HSE gives trigonal Cl6 Mg1 Rb1 Sc1 in #149 a theoretical minimum direct band gap of 5.803 eV.
LDA (VWN) gives cubic Cr1 V1 in #221 (remark: doubtful: it includes the strain energy of another functional's geometry) a ΔH_mix from the Im-3m end members V and Cr of -91.72 meV per atom.
GGA-PBEsol predicts that L12 Au3Ni (remark: doubtful) has an electronic density of states near the Fermi level (within about 0.2 eV) of 0.698 states/eV per atom and a mean carrier speed at the Fermi energy of 4.694 10⁵ m/s.
HSE gives BaCu4As2 in Cmmm (+2.4% biaxial strain in the (100) plane) (remark: doubtful) a strain energy per atom of 9.345 meV per atom.